Simulation summary

[PBEsol] Ga at the coincidence interface of Mo(110) with TiN(001), one solute atom per 0.84 nm², matched at 12:10 surface cells, rotated by 26.2°, TiN strained by -1.9% and -4.1% (remark: the same calculation in r2SCAN missed its lab check; an idealized interface, with no sites tried inside the TiN; the fracture surfaces are metastable): Rice-Wang change in the work of separation per solute atom (negative if embrittling) (solute on the Mo fracture surface) = -1.82 eV